| Crystal | Symmetry | Case | Theory | Remark | Weakest principal silicon-29 hyperfine coupling [MHz] | ²⁹Si A-tensor principal component of second-largest magnitude [MHz] | Largest-magnitude principal value of the ²⁹Si hyperfine tensor [MHz] |
|---|---|---|---|---|---|---|---|
| diamond cubic Si | Fd-3m | Pt on Si's site next to interstitial H, charge 0, spin 1/2, about Cs symmetry, nucleus: Si with 3 Si at 2.35 to 2.37 Å and 1 Pt at 2.38 Å, 2.38 Å from the atom with the most spin | HSE06 | the isotropic part lacks core polarization | 18.1 | 18.9 | 19.7 |
| zinc-blende SiC | - | V$_\text{Si}$-N$_\text{C}$, 3C polytype, charge 0, spin 3/2, about C3v symmetry, nucleus: Si with 4 C at 1.88 to 1.89 Å, 4.6 Å from the atom with the most spin, mean of 3 alike | HSE06 | a state with opposed spins is lower; not HSE06's ground state; the isotropic part lacks core polarization | -1.59 | -1.66 | -2.99 |
| beta-Si3N4 | P63/m | Mg on Si's site next to a vacancy of N, charge 0, spin 1/2, on the N site with 3 Si at a mean 1.73 Å, about Cs symmetry, nucleus: Si with 4 N at 1.72 to 1.76 Å, 4.75 Å from the atom with the most spin, mean of 2 alike | HSE06 | this charge is never the stable one; the isotropic part lacks core polarization | -6.21 | -6.34 | -7.60 |
| Si$_2$N$_2$O | Cmc2$_1$, #36 | V$_\text{N}$-C$_\text{N}$, charge +3, spin 1/2, about C1 symmetry, nucleus: Si with 1 O at 1.56 Å, 1 N at 1.64 Å and 1 C at 1.75 Å, 1.75 Å from the atom with the most spin | HSE06 | the isotropic part lacks core polarization | 50.7 | 56.9 | 59.2 |